DFT results

We ran r2SCAN+rVV10 on wurtzite AlN alloyed with Ga and Y at 8.33% and 8.33% of the cation sites, respectively (stress-free, one quasi-random Al40Ga4Y4N48 cell, uniform polarization reversal through the layered hexagonal structure) (remark: not checked against measurements) and found that its polarization switching barrier is 246.7 meV per formula unit and its energy of the polarization-reversed state with respect to the starting state, for a fixed dopant arrangement is 2.6 meV per formula unit. When wurtzite AlN alloyed with Mg and Si at 16.7% and 16.7% of the cation sites, respectively ((0001) film at -1% biaxial strain, one quasi-random Al32Mg8Si8N48 cell, uniform polarization reversal through the layered hexagonal structure) is calculated with PBEsol (remark: not checked against measurements), the polarization switching barrier is 466.6 meV per formula unit, the energy of the polarization-reversed state with respect to the starting state, for a fixed dopant arrangement is 0.7 meV per formula unit and the half the switched polarization along c is 138.3 μC/cm2. When polar orthorhombic (Pca21) ZrO₂ with Sc on 6.25% of the cation sites and Mo on 3.12% of the cation sites (stress-free, one quasi-random Zr29Sc2MoO64 cell, lowest unconstrained path found for polarization reversal in 32 formula units) is calculated with HSE06 on r2SCAN+rVV10 geometries (remark: not checked against measurements), the polarization switching barrier is 23.9 meV per formula unit. When wurtzite AlN alloyed with B and La at 12.5% and 12.5% of the cation sites, respectively (stress-free, one quasi-random Al36B6La6N48 cell, lowest unconstrained path found for polarization reversal in 48 formula units) is calculated with LDA (remark: not checked against measurements), the polarization switching barrier is 36.0 meV per formula unit. We ran LDA on HfO₂ in the polar orthorhombic Pca2₁ phase with La on 6.25% of the cation sublattice, layered by filling adjacent cation planes ⊥ b in turn, and charge-compensating vacancies on 1.56% of O sites (stress-free, Hf30La2O63 cell, uniform polarization reversal with oxygen crossing the cation planes, through Pbcm) (remark: not checked against measurements) and found that its polarization switching barrier is 159.7 meV per formula unit, its energy of the polarization-reversed state with respect to the starting state, for a fixed dopant arrangement is -0.2 meV per formula unit and its half the switched polarization along c is 66.2 μC/cm2. We ran r2SCAN on polar orthorhombic (Pca21) HfO2 with Er on 6.25% of the cation sites and compensating vacancies on 1.56% of the O sites ((001) film at +2% biaxial strain, one quasi-random Hf30Er2O63 cell, uniform polarization reversal with oxygen crossing the cation planes, through Pbcm) (remark: not checked against measurements) and found that its polarization switching barrier is 186.2 meV per formula unit, its energy of the polarization-reversed state with respect to the starting state, for a fixed dopant arrangement is 3.8 meV per formula unit and its half the switched polarization along c is 71.7 μC/cm2. We ran r2SCAN on wurtzite AlN alloyed with Mg and Zr at 16.7% and 16.7% of the cation sites, respectively ((0001) film at +1% biaxial strain, one quasi-random Al32Mg8Zr8N48 cell, lowest unconstrained path found for polarization reversal in 48 formula units) (remark: not checked against measurements) and found that its polarization switching barrier is 54.5 meV per formula unit. We ran HSE06 on r2SCAN+rVV10 geometries on ZrO₂ (polar orthorhombic Pca2₁) doped with Sr on 6.25% of the cation sublattice and charge-balanced by vacancies on 3.12% of O sites ((111) film at 0% biaxial strain, one quasi-random Zr30Sr2O62 cell, lowest unconstrained path found for polarization reversal in 32 formula units) (remark: not checked against measurements) and found that its polarization switching barrier is 34.6 meV per formula unit. We ran r2SCAN on Hf₀.₅Zr₀.₅O₂ (polar orthorhombic Pca2₁) doped with Ba on 3.12% of the cation sublattice and charge-balanced by vacancies on 1.56% of O sites ((111) film at -2% biaxial strain, one quasi-random Zr16Hf15BaO63 cell, uniform polarization reversal with the polar and spacer layers swapping roles) (remark: not checked against measurements) and found that its polarization switching barrier is 47.0 meV per formula unit, its energy of the polarization-reversed state with respect to the starting state, for a fixed dopant arrangement is 36.6 meV per formula unit and its half the switched polarization along c is 48.9 μC/cm2. We ran r2SCAN+rVV10 on polar orthorhombic (Pca21) Hf₀.₅Zr₀.₅O₂ with Ga on 3.12% of the cation sites and P on 3.12% of the cation sites (stress-free, one quasi-random Hf15Zr15GaPO64 cell, uniform polarization reversal through the tetragonal structure) (remark: not checked against measurements; the tetragonal structure is distorted) and found that its polarization switching barrier is 41.7 meV per formula unit, its energy of the polarization-reversed state with respect to the starting state, for a fixed dopant arrangement is -4.8 meV per formula unit and its half the switched polarization along c is 44.6 μC/cm2. When Hf₀.₅Zr₀.₅O₂ (polar orthorhombic Pca2₁) doped with Ba on 6.25% of the cation sublattice and charge-balanced by vacancies on 3.12% of O sites ((001) film at -2% biaxial strain, one quasi-random Hf15Zr15Ba2O62 cell, uniform polarization reversal with oxygen crossing the cation planes, through Pbcm) is calculated with r2SCAN (remark: not checked against measurements), the polarization switching barrier is 119.6 meV per formula unit, the energy of the polarization-reversed state with respect to the starting state, for a fixed dopant arrangement is -0.5 meV per formula unit and the half the switched polarization along c is 59.2 μC/cm2. We ran HSE06 on r2SCAN+rVV10 geometries on wurtzite ZnO with Li on 8.33% of the cation sites and Y on 8.33% of the cation sites (stress-free, one quasi-random Zn40Li4Y4O48 cell, lowest unconstrained path found for polarization reversal in 48 formula units) (remark: not checked against measurements) and found that its polarization switching barrier is 41.0 meV per formula unit. We ran r2SCAN+rVV10 on polar orthorhombic (Pca21) ZrO2 with Sc on 12.5% of the cation sites and compensating vacancies on 3.12% of the O sites ((001) film at -2% biaxial strain, one quasi-random Zr28Sc4O62 cell, lowest unconstrained path found for polarization reversal in 32 formula units) (remark: not checked against measurements; the polar phase is strongly distorted; the path passes a structure below both polar states; its saddle is one of uniform reversal) and found that its polarization switching barrier is 7.6 meV per formula unit. When wurtzite AlN alloyed with Zn and Zr at 16.7% and 16.7% of the cation sites, respectively ((0001) film at 0% biaxial strain, one quasi-random Al32Zn8Zr8N48 cell, lowest unconstrained path found for polarization reversal in 48 formula units) is calculated with r2SCAN+rVV10 (remark: not checked against measurements), the polarization switching barrier is 73.3 meV per formula unit. We ran HSE06 on r2SCAN+rVV10 geometries on wurtzite ZnO with Be on 25% of the cation sites ((0001) film at +1% biaxial strain, one quasi-random Zn36Be12O48 cell, uniform polarization reversal through the layered hexagonal structure) (remark: not checked against measurements) and found that its polarization switching barrier is 208.8 meV per formula unit. When polar orthorhombic (Pca21) Hf₀.₅Zr₀.₅O₂ with La on 12.5% of the cation sites and Mo on 6.25% of the cation sites (stress-free, one quasi-random Hf13Zr13La4Mo2O64 cell, uniform polarization reversal through the tetragonal structure) is calculated with HSE06 on r2SCAN+rVV10 geometries (remark: not checked against measurements; probably an upper bound), the polarization switching barrier is 5.0 meV per formula unit.